{"compound": "PbO", "system": "sheet", "method": "PBEsol", "E_vac − E_CBM [eV]": 2.1}
{"compound": "GaS (gallium monosulfide)", "system": "2D form, using the GaSe cell parameters", "method": "r2SCAN", "E_vac − E_CBM [eV]": 4.6}
{"compound": "Hf6S10TeSe", "system": "sheet", "method": "PBE", "E_vac − E_CBM [eV]": 5.0}
{"compound": "MoTe2", "system": "sheet, -1.2% biaxial strain in its plane", "method": "PBE", "E_vac − E_CBM [eV]": 3.7}
{"compound": "InSb3Se3Te3", "system": "2D form", "method": "rVV10", "remark": "doubtful", "E_vac − E_CBM [eV]": 4.9}
{"compound": "As2Sb2SeS3Te2", "system": "2D form", "method": "r2SCAN", "remark": "doubtful", "E_vac − E_CBM [eV]": 5.0}
{"compound": "Sb2STe2", "system": "sheet", "method": "LDA", "remark": "doubtful", "E_vac − E_CBM [eV]": 4.2}
{"compound": "WMoS2Te2", "system": "sheet", "method": "HSE06", "remark": "doubtful", "E_vac − E_CBM [eV]": 3.2}
{"compound": "GeBiInTe4", "system": "2D form", "method": "MS2", "remark": "doubtful", "E_vac − E_CBM [eV]": 5.0}
{"compound": "Sb2Te3", "system": "sheet, +1% biaxial strain in its plane", "method": "HSE06@PBE", "E_vac − E_CBM [eV]": 4.3}
{"compound": "HgNiCl4", "system": "sheet", "method": "PBE", "E_vac − E_CBM [eV]": 5.4}
{"compound": "ZrSnS2Se2", "system": "2D form, under an in-plane biaxial strain of +2%", "method": "RPBE", "E_vac − E_CBM [eV]": 6.2}
{"compound": "Sb4Se5S", "system": "sheet, -0.8% uniaxial strain in its plane, at right angles to a shortest lattice vector", "method": "r2SCAN", "E_vac − E_CBM [eV]": 4.6}
{"compound": "InSbSeTe2", "system": "sheet", "method": "PBE", "remark": "doubtful", "E_vac − E_CBM [eV]": 5.1}
{"compound": "SnGe3Se4", "system": "sheet, -1.6% biaxial strain in its plane", "method": "rSCAN", "remark": "doubtful: it relaxed to a cell whose proportions differ from the given one's by over 8%", "E_vac − E_CBM [eV]": 3.4}
{"compound": "Mo2S3Se", "system": "2D form, under an in-plane biaxial strain of +0.5%", "method": "MS2", "remark": "doubtful", "E_vac − E_CBM [eV]": 4.1}
{"compound": "MoS2", "system": "sheet", "method": "PBE", "E_vac − E_CBM [eV]": 4.2}
{"compound": "SnSe (stannous selenide)", "system": "2D form, under an in-plane biaxial strain of +3%", "method": "PBEsol", "E_vac − E_CBM [eV]": 3.6}
{"compound": "GeInSbTe4", "system": "2D form, using the GeBiSbTe4 cell parameters", "method": "LDA", "remark": "doubtful", "E_vac − E_CBM [eV]": 5.1}
{"compound": "WMoSe3S", "system": "2D form", "method": "PBE", "remark": "doubtful", "E_vac − E_CBM [eV]": 3.9}
{"compound": "Tl2O (dithallium oxide)", "system": "2D form, under an in-plane biaxial strain of -3%", "method": "PBE+SOC", "E_vac − E_CBM [eV]": 3.9}
{"compound": "CrFeBr6", "system": "sheet, -0.8% biaxial strain in its plane", "method": "PBE", "remark": "not the ground state", "E_vac − E_CBM [eV]": 6.1}
{"compound": "Pb2SSe", "system": "2D form", "method": "r²SCAN+rVV10", "remark": "doubtful", "E_vac − E_CBM [eV]": 2.7}
{"compound": "Bi2SeTe2", "system": "2D form", "method": "HSE06", "remark": "doubtful", "E_vac − E_CBM [eV]": 4.9}